formula	symmetry	method	lattice parameter a [angstrom]	c-axis lattice parameter [angstrom]
Sc9HfAl2	P4/mmm	r2SCAN	4.457	13.61